With r2SCAN meta-GGA, we obtain for an O atom (bonded to 2 In and 2 Zn; 4.00 Å from the defect) at an O vacancy holding two H (charge +2; as one H on metal and a hydroxyl; the missing O was bonded to 3 Ga; nearest metals Ga at 1.6 Å, Ga at 2.1 Å, Ga at 2.7 Å, Ga at 2.9 Å and In at 3.4 Å) in InGaZnO$_{4}$ (amorphous, quench rate = 3 K/ps) (remark: such values missed their lab check; a learned potential made the glass; includes a lasting rearrangement of the glass) a nuclear quadrupole coupling constant C_Q of ¹⁷O of -2.05 MHz and an EFG tensor asymmetry of 0.78.